According to mBEEF, the Hf-Ta-W-Sn compound HfTaWSn (space group Pm) has an electronic density of states near the Fermi level (within about 0.4 eV) of 0.596 states/eV per atom.
According to BLYP, the Lu-Ni-Ga compound Lu<sub>4</sub>NiGa<sub>12</sub> (space group Im-3m) (remark: doubtful) has an electronic density of states near the Fermi level (within about 0.4 eV) of 0.235 states/eV per atom.